Computed values

EAM (force field) predicts that Pt₂FeCo (Imm2) (remark: doubtful: it relaxed to a cell whose proportions differ from the given one's by over 8%) has a volume of 12.3 Å³/atom.
GGA-PBEsol gives D019 trititanium aluminide (biaxial ε∥ = -2.4%, (101̄0) plane) an energy relative to the unstrained cell of 13.45 meV/atom and a mean in-plane stress, positive in tension of -5.672 GPa.
r²SCAN gives Cd₄Mg₃S₂Se₅ (R3m) a formation energy of -1.02 eV/atom.
HSE12 gives CoAu₇ (Fm3̄m) (remark: not the ground state) a bulk modulus of 144 GPa.